DFT results

the reaction CH2C(O)CHC(C)O* + O* → CHC(O)CHC(C)O* + OH* on Mo(111) by harmonic transition-state theory on RPBE//rev-vdW-DF2 => log₁₀(k_1/s⁻¹), forward step, per site with θ = 1 for each adsorbed reactant, T = 200 °C -1.1, log₁₀(k_1/s⁻¹), forward step, per site with θ = 1 for each adsorbed reactant, T = 300 °C 1.4, log₁₀(k_1/s⁻¹), forward step, per site with θ = 1 for each adsorbed reactant, T = 400 °C 3.2, log10 of the reverse rate constant in s⁻¹ at 300 °C, per site at unit coverages 5.7
Al(CH3)F(ads) → Al(CH3)(ads) + F(ads) on the Ru(0001) surface by harmonic transition-state theory on optB88-vdW//rev-vdW-DF2 (remark: the same calculation in rev-vdW-DF2 missed its lab check on barriers) => lg(k_fwd/s⁻¹) at 200 °C 2.5, lg(k_fwd/s⁻¹) at 300 °C 4.4, lg(k_fwd/s⁻¹) at 400 °C 5.7, log10 of the reverse rate constant in s⁻¹ at 300 °C, per site at unit coverages 11.8